{"formula": "CdI2-type hafnium(IV) selenide", "case": "uniaxial strain ε = -0.8% along [11-20]", "xc": "rev-vdW-DF2", "strain energy [meV/atom]": 0.734, "stress along the uniaxial loading direction (positive for tension) [GPa]": -0.927}
{"formula": "Fe2Pt3Ni", "sg": "C2/m", "xc": "EAM (force field)", "remark": "without LO-TO splitting", "highest optical phonon frequency at Γ [cm⁻¹]": 238}